Computed values

compound  space group  case  expt.  theory  remark  result
SrPt3Ga2  P6/mmm  neutral Sr-on-Ga antisite, 36-atom cell  -  DFT-r2SCAN  -  density of states within about 0.4 eV of the Fermi level 0.289 states/eV per atom
(112̄0)-oriented ScCuSe₂ surface  P3m1  film 11.7 angstroms in thickness  -  DFT-HSE06  -  theoretical smallest direct gap 2.079 eV
HfSn₂SiO₈  I4̄m2  neutral missing silicon atom, 48-atom supercell  -  DFT-HSE06  -  theoretical widest gap near the Fermi level 2.716 eV; theoretical gap between filled and empty levels 2.716 eV; net spin moment of the cell 4 μB; largest spin moment on one atom 0.763 μB
Ag3Au5Sn  Imm2  -  -  r2SCAN+SOC  -  volume 17.9 Å³/atom
FeNi₄  R3̄m  cobalt dopant on a nickel site (next to 3 Fe and 9 Ni), on 1 of 28 sublattice sites  -  DFT-r2SCAN  -  density of states within about 0.4 eV of the Fermi level 0.996 states/eV per atom; spin polarisation near the Fermi level -72.05 %; net spin moment of the cell 41.04 μB; largest spin moment on one atom 2.894 μB
Ca₂Al₃Si₄  P2₁  neutral antisite aluminum on the calcium sublattice (18-fold site), 36-atom supercell  -  DFT-PBEsol  -  density of states within about 0.4 eV of the Fermi level 0.357 states/eV per atom
SbAsO₃  P2₁/c  2D form, 3L  -  HSE06+D3  -  mean distance to the nearest neighbour 1.821 Å; height between the outermost atoms 17.51 Å; mean spacing of the layers 6.710 Å
beta-MoB  Cmcm  (100) surface, 9.4 Å film  bulk MoB (β, Cmcm): band gap 0 eV (metallic, no gap)  r2SCAN+SOC  -  theoretical band gap 0.00 eV
(112̄0)-oriented ordered Ba₀.₅Ca₀.₅As surface  P6̄m2  film 14.2 angstroms in thickness  -  HISS+SOC  -  theoretical band gap 0.40 eV
Fe₃Ir  Fm3̄m  neutral missing iridium atom, 32-atom supercell  -  DFT-PBEsol  -  density of states within about 0.4 eV of the Fermi level 0.915 states/eV per atom; spin polarisation near the Fermi level 2.05 %; net spin moment of the cell 67.51 μB; largest spin moment on one atom 2.756 μB
CrP  I41md  (100) surface, 9.0 Å film  -  DFT (LDA)  -  net magnetic moment 0.39 μB/atom
CdHg₂Te₃  Cmc2₁  -  -  DFT (LDA)  -  shear modulus (Hill average) 12.69 GPa; Young's modulus (Hill average) 34.91 GPa; highest zone-centre vibration of the computed cell 162.2 cm⁻¹; Poisson's ratio (Hill average) 0.376; longitudinal speed of sound in a polycrystal 2.965 km/s; transverse speed of sound in a polycrystal 1.321 km/s
Fe₇Co₂PtNi₄  P2/m  copper dopant on a cobalt site, on 1 of 4 sublattice sites  -  r2SCAN+rVV10  -  density of states within about 0.4 eV of the Fermi level 0.663 states/eV per atom; spin polarisation near the Fermi level -60.30 %; net spin moment of the cell 52.13 μB; largest spin moment on one atom 3.070 μB
Au₇CuSn₈  P3̄m1  neutral missing gold atom (site 2 of 4), 48-atom cell, chemical potentials of the pure elements  -  SG4  doubtful: it includes the strain energy of another functional's geometry  formation energy 1.05 eV
(101)-oriented CaPd₄Sn₂ surface  I4/mcm  film 8.7 angstroms in thickness  -  DFT-HSE06  -  density of states within about 0.2 eV of the Fermi level 0.321 states/eV per atom
(010)-oriented TaW₃Mo₄ surface  Immm  film 8.9 angstroms in thickness  -  HISS  -  density of states within about 0.2 eV of the Fermi level 0.544 states/eV per atom
MgYNi2Si2  P-3m1  (10-10) surface, 7.0 Å film  -  DFT-PBEsol  -  work function 4.72 eV
Zr₃SiO  Cmcm  -  -  HISS  -  density of states within about 0.4 eV of the Fermi level 0.255 states/eV per atom
Cu2FeSnS4  I-42m  -  -  PBEsol+SOC  not the ground state  net magnetic moment 0.47 μB/atom
delafossite LaCuO₂  -  tellurium dopant on a copper site, 12.5% Te-doped  -  DFT-HSE06  -  theoretical widest gap near the Fermi level 2.637 eV; theoretical gap between filled and empty levels 0.000 eV; net spin moment of the cell 1 μB; largest spin moment on one atom 0.434 μB
BaAl2O4  Ama2  neutral Ba vacancy, 42-atom cell  -  DFT-r2SCAN  -  mean outward shift of the defect site's first shell of neighbours 0.220 Å; largest shift of a host atom 0.644 Å
NbW3Se5Te3  P3m1  -  -  r2SCAN+rVV10  -  lattice constant a 3.395 Å; lattice constant c 27.37 Å
Sr₂Zn₃Ga₄Si  P4̄m2  neutral missing zinc atom (5-fold site), 30-atom supercell  -  DFT-r2SCAN  -  density of states within about 0.4 eV of the Fermi level 0.336 states/eV per atom
strontium dialuminate (SrAl₄O₇)  C2/c  arsenic dopant on an aluminum site (site 1 of 2), on 1 of 16 sublattice sites  -  DFT-HSE06  -  lattice constant a 12.99 Å; lattice constant b 9.119 Å; lattice constant c 5.562 Å; mean distance from the doped site to its 4 nearest neighbours 2.001 Å; change in volume per atom 0.655 %